Si(111)–OH at 100% coverage of the Si atop sites, band of the torsion of OH bonded to Si (mixed with the motion of the slab's own bonds; 6 modes per cell), 1.2 nm² cell by r2SCAN+rVV10 (remark: an idealized termination) -> ν̃_harm of the band's lowest-wavenumber component 313 1/cm, upper end of the band's harmonic frequency range 332 1/cm